Simulation summary

crystal & method & Stark dipole moment [D] \\
\hline
carbon-doped hBN (C replacing B at (0,0), (1,1), (2,1) and N at (0,0), (1,0), (2,0)) subjected to (+2, 0)% strain & r2SCAN Berry phase and orbital centroids & 1.73 \\